Computed values

Within SCAN, a neutral tellurium monovacancy (site 2 of 2) in InTe in R3m, #160 (28-atom supercell at +1.2% equibiaxial strain parallel to (0001), In-rich growth conditions) (remark: doubtful: it includes the strain energy of another functional's geometry) is found to have a ΔEf of 1.37 eV.